Computed values

1. α-cristobalite SiO2(101) with 4.9 single silanols per nm², band of the symmetric Hf-O stretch of O bonded to C and Hf (mixed with the O-C stretch of CH3 bonded to O; one mode per cell) at the reacting site before the step O-Hf(OMe)3* + H2O → O-Hf(OH)(OMe)2* + MeOH (earlier: Hf(OMe)4 monomer binds at O-H and loses OMe as MeOH), 1.6 nm² cell: rev-vdW-DF2 mean length of the stretching bonds 1.935 Å
2. (0001) face of beta-Si₃N₄ carrying 6.0 NH₂ sites and 6.0 NH sites per nm², band of the less bonded N-H stretch of hydrogen-bonded NH2 bonded to Hf and Si (one mode per cell) at the reacting site after the step N-HfCl3* + NH3 → N-HfCl2(NH2)* + HCl (earlier: HfCl4 binds at N-H and loses Cl as HCl), 1.5 nm² cell: PBEsol (remark: the product may have lower forms) mean length of the stretching bonds 1.027 Å
3. m-HfO₂(-111) surface without adsorbates, band of the antisymmetric Hf-O stretch of O bonded to three Hf (mixed with the skeletal bend at Hf bonded to seven O; one mode per cell) at the reacting site before the step HfCl3* → HfCl2* + Cl* (earlier: HfCl4 dissociates at its bond to Cl), 1.3 nm² cell: PBEsol mean length of the stretching bonds 1.953 Å
4. amorphous InGaZnO₄ with 6.9 OH/nm², band of the O-C stretch of CH bonded to two C and O (mixed with the C-C stretch of CH3 bonded to C; one mode per cell) at the reacting site before the step O-AlMe(OiPr)* + H2O → O-Al(OH)(OiPr)* + CH4 (earlier: AlMe2(OiPr) monomer binds at O-H and loses Me as CH4), 1.2 nm² cell: rev-vdW-DF2 (remark: one small patch, and a learned potential made the glass) mean length of the stretching bonds 1.464 Å
5. Ru(0001) with 0.25 ML of O in hcp hollows, (2×2), band of the Si-O stretch of O bonded to three Ru and Si (mixed with the symmetric Ru-O stretch of O bonded to three Ru and Si; one mode per cell) at the reacting site after the step SiMe3(NMe2) → SiMe3* + NMe2*, 1.0 nm² cell: PBEsol (remark: the product may have lower forms) mean length of the stretching bonds 1.698 Å
6. otherwise H-terminated Si(110), band of the O-H stretch of OH bonded to Si (one mode per cell) at the reacting site after the step H2O(g) → OH* + H* (at two bonded surface atoms (bare Si and bare Si)), 1.3 nm² cell: PBEsol (remark: the product may have lower forms) mean length of the stretching bonds 0.978 Å